DFT results

YSc3AlN5 (space group Cm) by DFT (LDA) (remark: doubtful: it includes the strain energy of another functional's geometry) => excess enthalpy over a mechanical mixture of I4/m YSc4N5 and I4/m YAl4N5 56.79 meV/atom